Calculated properties

Crystal	Case	Functional	Remark	Additional specific resistance due to the solute [fΩ m²]	Area-specific resistance [fΩ m²]	Average probability of electron reflection [%]	Areal Landauer conductance [×10¹⁵ S/m²]
Mo-doped Σ3 (111)[1-10] coherent twin grain boundary of fcc Rh	substituting for Rh, 1.33 solute atoms per nm²	LAK + Landauer transport	the same calculation in r2SCAN missed its lab check on pure metals' clean boundaries; may not be converged	0.0581	0.125	21.9	1.748
Ag-decorated (0001) Σ7 twist GB in HCP Ru	substituting for Ru, 0.75 solute atoms per nm²	LAK + Landauer transport	the same calculation in r2SCAN missed its lab check on pure metals' clean boundaries; may not be converged	0.006	0.639	52.0	0.8134
H at the Σ3 (112)[1-10] twin (coherent, symmetric tilt) in bcc W	interstitial, 2.71 solute atoms per nm²	r²SCAN + Landauer transport	this method missed its lab check on pure metals' clean boundaries; may not be converged	-0.008	0.987	45.3	0.4584
Sn at the Σ7 (321)[-111] symmetric tilt grain boundary in fcc Ir	substituting for Ir, 3.62 solute atoms per nm²	r²SCAN + Landauer transport	this method missed its lab check on pure metals' clean boundaries; may not be converged	0.15	0.906	64.5	0.7121
Ru_Al substitutional defect at the Σ11 (113)/[1-10] symmetric tilt GB in L1₂ Al3Sc	0.9 solute atoms per nm²	LAK + Landauer transport	the same calculation in r2SCAN missed its lab check on pure metals' clean boundaries; the solute hardly binds there; the solute's site lies off the boundary plane; may not be converged	-0.040	1.74	49.8	0.2868